Calculations on the reaction O-H* + Ta(NtBu)(NMe2)3 → O-Ta(NHtBu)(NMe2)3* (Ta(NtBu)(NMe2)3 = (tert-butylimido)tris(dimethylamido)tantalum) at a full inhibitor layer of (dimethylamino)trimethylsilane (bound by SiMe3(NMe2) + H* → SiC3H9* + C2H7N; 2.8 per nm²), less one molecule per cell, on amorphous SiO2 with 4.1 OH per nm² (1.45 nm² cell) with r2SCAN+rVV10 (remark: one patch of a glass that a learned potential made; the slab has a lower form) yield a Bader charge of the reacting O atom at the transition state of -1.58 e, a Bader charge of the reacting H atom at the transition state of 0.50 e, a Bader charge of the reacting Ta atom at the transition state of 2.57 e and a Bader charge of the reacting N atom at the transition state of -1.33 e.
Calculations on the reaction O-H* + Hf(NMe2)4 → O-Hf(NMe2)3* + HNMe2 (Hf(NMe2)4 = tetrakis(dimethylamido)hafnium) at a full inhibitor layer of benzotriazole (bound by benzotriazole + OH* → C6H4N3* + H2O; 4.2 per nm²), less one molecule per cell, on amorphous HfO$_{2}$ surface bearing 6.7 OH groups per nm² (surface cell area 1.19 nm²) with r2SCAN+rVV10 (remark: a surface atom is drawn up, over an unknown barrier; an unconfirmed saddle; one patch of a glass that a learned potential made) yield a Bader charge of the reacting O atom at the transition state of -1.33 e, a Bader charge of the reacting H atom at the transition state of 0.57 e, a Bader charge of the reacting Hf atom at the transition state of 2.51 e and a Bader charge of the reacting N atom at the transition state of -1.24 e.